{"formula": "wurtzite ZnO", "case": "S replacing O, charge +1, spin 1/2, about C1 symmetry, nucleus: Zn with 3 O at 1.93 to 1.94 Å and 1 S at 2.28 Å, 2.28 Å from the atom with the most spin, the lower in isotropic coupling's size of 2 such", "xc": "PBEsol on HSE06 geometries", "remark": "this charge is never the stable one; not fully relaxed; probably depends on the cell's size; sensitive to the k-mesh", "CQ(⁶⁷Zn) [MHz]": 18.0, "integrated spin magnetization in the atom's Voronoi volume [electrons]": 0.015}
{"formula": "rutile SnO2", "case": "complex formed by Ga replacing Sn and Zn replacing Sn, charge -2, spin 1/2, about Cs symmetry, nucleus: Zn with 6 O at 2.04 to 2.29 Å, part of the defect, 2.29 Å from the atom with the most spin", "xc": "PBEsol on HSE06 geometries", "CQ(⁶⁷Zn) [MHz]": 8.32, "integrated spin magnetization in the atom's Voronoi volume [electrons]": -0.003}